With G0W0@ωB97X-D3(BJ)//ωB97X-D3(BJ), we obtain for gaseous MoCp(NO) (name: (cyclopentadienyl)(nitrosyl)molybdenum) (remark: not checked against measurements; a ground state's spin is unsure; spin-contaminated) a binding energy of occupied level 7 counted down from the HOMO, degenerate levels counted once of 10.1 eV, a binding energy of occupied level 8 counted down from the HOMO, degenerate levels counted once of 13.6 eV, a binding energy of occupied level 9 counted down from the HOMO, degenerate levels counted once of 13.9 eV, a binding energy of occupied level 10 counted down from the HOMO, degenerate levels counted once of 14.0 eV, a binding energy of occupied level 11 counted down from the HOMO, degenerate levels counted once of 14.2 eV and a binding energy of occupied level 12 counted down from the HOMO, degenerate levels counted once of 14.3 eV.